Calculated properties

La4Ag5Au [Amm2, #38] was studied in DFT-PBEsol, where its formation energy from the elements equals -0.33 eV/atom. Within DFT (r2SCAN), KLi2Pb2Cl8 [P-1, #2] is found to have a formation energy from the elements of -1.52 eV/atom. Within hybrid DFT (HSE06), BaBiSe2F [P4/nmm] (+1.5% uniaxial strain along [110]) is found to have an average volume per atom of 27.4 Å3/atom. carbon ditelluride (CTe2) [Pbcn, #60] (at p = 1.5 GPa) was studied in DSH, where its calculated bandgap energy equals 0.83 eV. Ti4Ga2Sn5Ge [Cm] was studied in DFT-PBEsol, where its density of states within about 0.4 eV of the Fermi energy equals 0.432 states/eV per atom. Mg2RuH6 [Fm-3m, #225] (+1% uniaxial strain parallel to [111]) was studied in B1WC, where its calculated minimum vertical band gap equals 4.400 eV. K5HBr4 [R-3m, #166] was studied in PET-MAD-S 1.6 (machine-learned potential), where its formation energy from the elements equals -1.72 eV/atom. Within DFT-PBEsol, CrRuIrGa [R3m] (remark: doubtful: the average over energy may be far from the value at the Fermi level itself, and can even change the other way) is found to have a density of states within about 0.4 eV of the Fermi energy of 0.520 states/eV per atom.